DFT results

When a Zn atom (bonded to 4 O at 1.92 to 2.20 Å) in a-InGaZnO4 at a low density of 5.24 g/cm³ (defect-free, quenched sample 8) is calculated with r²SCAN (remark: such values missed their lab check; a learned potential made the glass), the C_Q (e²qQ/h) of ⁶⁷Zn is 37.9 MHz and the η (EFG) is 0.22.